tetragonal SrTiO3 (I4/mcm, #140), gold on the titanium site (AuTi), net spin 0 μB at charge +1 and 1 μB at charge 0 | r2SCAN meta-GGA (remark: one charge is never the lowest (negative U); the carrier changes its orbital on the way; depends on the cell's size; may include a distortion of the host itself; such barriers missed their lab check, and real ones can be far lower) | ΔEb for e⁻ capture (Marcus), initial charge state +1: 0.01 eV | ΔEb for hole capture, q = 0 (classical, from potential energy curves along the configuration coordinate): 0.02 eV | activation barrier for capture of a hole at charge 0, Marcus model: 0.02 eV
Si0.5Ge0.5(100) in which the dimer Si carries OH and the dimer Ge carries H, alternating sides along the row, band of the Si-O stretch of OH bonded to Si (mixed with the bend of OH bonded to Si; motion of the slab's own bonds; the higher in wavenumber of 2 such; 2 modes per cell) at the reacting site before the step O-H* + SiMe3(NMe2) → O-SiMe3* + HNMe2, 1.2 nm² cell | rev-vdW-DF2 (remark: one random arrangement of the alloy) | mean bond distance of the stretching bonds: 1.677 Å
gaseous GaH2Br, name: bromodihydridogallium | binary-encounter-Bethe (BEB) theory on G0W0 levels//ωB97X-D3(BJ) (remark: this method missed its lab check) | peak electron-impact total ionization cross section (TICS): 8.22 Å²
NbBr5 adsorbed on Br-precovered (6.5 nm⁻²) Si-terminated NbSi2(10-12), 1.53 nm² cell | optB88-vdW//rev-vdW-DF2 (remark: the same calculation in rev-vdW-DF2 missed its lab check on clean surfaces; the surface itself rearranges) | binding energy to the surface (negative if bound): -0.76 eV
a C vacancy near the interface of Al2O3 on 4H-SiC(0001), 4.0 Å into the 4H-SiC from interface 1, the Si face, (0001), of 4H-SiC against Al2O3, at a site bonded to 4 Si | r2SCAN meta-GGA (remark: one site in one model; the same calculation in HSE06 missed its lab check) | E(+2/+1) − EV in terms of the 4H-SiC valence band edge: 1.09 eV | E(+1/0) − EV in terms of the 4H-SiC valence band edge: 1.30 eV | E(0/-1) − EV in terms of the 4H-SiC valence band edge: 2.32 eV | E(-1/-2) − EV in terms of the 4H-SiC valence band edge: 2.38 eV
F-adsorbed Rh(100) (θ = 27.9 F/nm², initially adsorbate-free surface), removal of one surface atom as Rh(g), 1.15 nm² cell | RPBE//r²SCAN+rVV10 (remark: not checked against measurements; a rebuilt layer, which a real surface needn't reach; an upper bound; its electronic state is in doubt; r2SCAN+rVV10's magnetism here may be an artefact) | ΔE_removal at the most favorable site found, with any ligands drawn from the surface: 4.49 eV
amorphous In-Zn oxide (In:Zn = 5:1), O atom (bonded to 2 In and 2 Zn at 2.00 to 2.27 Å), defect-free, quenched sample 3 | r²SCAN with semicore states (remark: such values missed their lab check; a learned potential made the glass) | ¹⁷O C_Q: 3.36 MHz
the reaction Sc(acac)3* → Sc(CH3C(O)CHC(CH2)O)(acac)2* + H* on Al/Sc-terminated Al3Sc(111) precovered with 10.3 Sc per nm², 2.03 nm² cell, acac: acetylacetonate | harmonic transition-state theory on rev-vdW-DF2 (remark: this method missed its lab check on clean surfaces' barriers; the surface itself rearranges; it may split as it lands; may be too fast, as any rise to the separated fragments isn't counted) | log10 of the rate constant of the forward reaction in s⁻¹ at 200 °C: 8.0 | log10 of the rate constant of the forward reaction in s⁻¹ at 300 °C: 8.9 | log10 of the rate constant of the forward reaction in s⁻¹ at 400 °C: 9.5
rutile SnO2 (P42/mnm), In on Sn's site next to Nb on Sn's site, in its lowest form at each charge | HSE06 hybrid DFT (remark: not checked against measurements) | hydrostatic strain-induced shift in formation energy for charge state q = 0 at ΔV/V = -1.5%: 37 meV | hydrostatic strain-induced shift in formation energy for charge state q = 0 at ΔV/V = +1.5%: -36 meV | E_form(ε_biax = -2%) − E_form(ε_biax = 0), (001) plane, q = 0: 80 meV | E_form(ε_biax = +2%) − E_form(ε_biax = 0), (001) plane, q = 0: -74 meV | ΔEf (q = 0) at -1% strain under uniaxial stress along [100]: 8 meV | ΔEf (q = 0) at +1% strain under uniaxial stress along [100]: -8 meV
nitrogen incorporated in place of oxygen in an amorphous oxide of In, Ga and Zn in the atomic ratio 4:1:1, at an O site originally bonded to In at 2.04 Å, In at 2.09 Å, In at 2.12 Å | DD-PBE0 (remark: a learned potential made the glass; not checked against measurements, and a related check on crystals missed; a single hole may be bound too weakly; one site in one model) | defect correlation energy U_eff: 0.18 eV
(0001)-oriented wurtzite-phase ZnO, surface-hydroxylated to 5.6 bridging OH groups/nm², surface Zn atom (bonded to H and 3 O; 1.0 Å below the adsorbate-free surface's top heavy atom) beside reacted SiH4 (split into SiH3 (on O) and H (on Zn)), coverage 0.92 per nm² | r²SCAN ΔSCF on r²SCAN+rVV10 geometries (remark: its lab check passed, but had no case like this; the slab has an unscreened polarization field; the slab's own field lowers the top's lines by roughly 0.2 eV against the substrate's; other products may be lower) | Zn 2p3/2 BE shift from the substrate signal: -0.07 eV | initial-state term of ΔEB(Zn 2p3/2) relative to the substrate line: 0.08 eV
bare Mo(110), Cl atom (bonded to Ta, and to Mo of the surface; one of 2 alike) of intact adsorbed TaCl5, coverage 0.89 per nm² | r²SCAN ΔSCF on r²SCAN+rVV10 geometries (remark: not checked against measurements; at best metastable, as a reacted form is lower) | ΔEB(Cl 2p3/2) + Φ(adsorbate-free surface), relative to the average over 5 Cl bonded to Ta in gaseous TaCl5: -2.45 eV | initial-state part of the Cl 2p3/2 shift (relative to Cl bonded to Ta in gaseous TaCl5, a mean over 5 such atoms, after adding the adsorbate-free surface's work function): 0.03 eV | final-state (screening) part of the Cl 2p3/2 shift (relative to Cl bonded to Ta in gaseous TaCl5, a mean over 5 such atoms, after adding the adsorbate-free surface's work function): -2.48 eV